Calculated properties

[HSE06+D3] orthorhombic CuI (copper(I) iodide) (Pnma, orthorhombic): formation enthalpy = -0.2 eV per atom [lab value: CuI (F-43m): formation enthalpy = -67.8 kJ/mol (298.15 K)]
[r2SCAN+rVV10] tetragonal LaMgSnSb (P4/nmm, tetragonal): formation enthalpy = -0.8 eV per atom
[HSE06] orthorhombic Be₂TeSe (Pna2₁, orthorhombic): formation enthalpy = -0.7 eV per atom
[r2SCAN+rVV10] cubic SnBiAsTe (F4̄3m, cubic): formation enthalpy = -0.1 eV per atom